DFT results

With RPBE, we obtain for NH3 on bare θ-phase TaN(0001) terminating in Ta (adsorbed as the whole molecule, 1.12 per square nanometre) (remark: the surface is metastable, as it has a lower form) a shortest bond from adsorbate N to surface Ta of 2.34 Å.